1. AlAgAu2 [P4/mmm], neutral silver monovacancy, 32-site supercell: DFT (PBEsol) density of states within about 0.4 eV of the Fermi energy 0.290 states/eV per atom
2. AuMg2BaSi [Fmm2]: DFT (PBEsol) density of states within about 0.4 eV of the Fermi energy 0.424 states/eV per atom
3. Ti2SiN [P63/mmc]: DFT (PBEsol) density of states within about 0.4 eV of the Fermi energy 0.425 states/eV per atom
4. Sr2Pd2Ag [P4/mbm], In substituting for Pd, 1 in 12: r2SCAN meta-GGA density of states within about 0.4 eV of the Fermi energy 0.419 states/eV per atom
5. Sb3AsAg4Se8 [R-3m]: DFT-LDA density of states within about 0.4 eV of the Fermi energy 0.199 states/eV per atom
6. SnCu2Te3 [Cm]: N12 density of states within about 0.4 eV of the Fermi energy 0.217 states/eV per atom
7. Al9CoMoNb [P312]: mBEEF density of states within about 0.4 eV of the Fermi energy 0.565 states/eV per atom
8. ordered Ta0.5Nb0.5N [P3m1], oxygen at the nitrogen position (site 3 of 8), 3.12% O substitution: r²SCAN+SOC density of states within about 0.4 eV of the Fermi energy 0.148 states/eV per atom
9. ZnPdTi2 [F-43m]: DFT (PBEsol) density of states within about 0.4 eV of the Fermi energy 0.871 states/eV per atom, spin polarisation near the Fermi level 69.30 %, highest spin magnetic moment among all atomic sites 1.088 μ_B
10. PtCo3Ir4Sr8 [R3m]: r2SCAN meta-GGA density of states within about 0.4 eV of the Fermi energy 0.649 states/eV per atom, spin polarisation near the Fermi level -34.46 %, highest spin magnetic moment among all atomic sites 1.540 μ_B
11. Ag2ClF2 [Fddd], bromine at the chlorine position, substituted fraction x = 1/6: SOGGA density of states within about 0.4 eV of the Fermi energy 0.543 states/eV per atom
12. Ti3Pd5 [P4/mmm], Y substituting for Pd (next to 5 Pd and 5 Ti), 1 in 20: r2SCAN meta-GGA density of states within about 0.4 eV of the Fermi energy 0.737 states/eV per atom
13. W4Ta3 [I4/mmm]: OFR2 density of states within about 0.4 eV of the Fermi energy 0.616 states/eV per atom
14. ZnCu3Te4 [P-43m], neutral interstitial oxygen, 32-site supercell: BEEF-vdW density of states within about 0.4 eV of the Fermi energy 0.565 states/eV per atom
15. Ag2MgBa2 [P4/mbm], neutral interstitial silver, 30-site supercell: v2-sregTM density of states within about 0.4 eV of the Fermi energy 0.707 states/eV per atom
16. InTi2 [Cmcm], gallium at the indium position, substituted fraction x = 1/12: r²SCAN+SOC density of states within about 0.4 eV of the Fermi energy 0.975 states/eV per atom